According to r2SCAN+SOC, ordered In₀.₅Ga₀.₂₅Al₀.₂₅Sb₀.₇₅As₀.₂₅ (P1, triclinic) (remark: doubtful: it includes the strain energy of another functional's geometry) has a mixing energy relative to In₂GaAlAs₄ and In₂GaAlSb₄ in the I4̄ structure of 13.39 meV per atom.